Ir3Sn4 (space group C2/m), under uniaxial strain of -3.6% in the [100] direction by PET-OMAD-S (machine-learned potential) => V/N 19 Å3/atom
CoIn6 (space group P4/mmm), -1% uniaxial strain along [100] by PBEsol => V/N 23 Å3/atom